Crystal & Space group & Case & Method & Work function Φ [eV] \\
\hline
Tc3Co & Pmmn & (001) surface & DFT-r2SCAN & 4.65 \\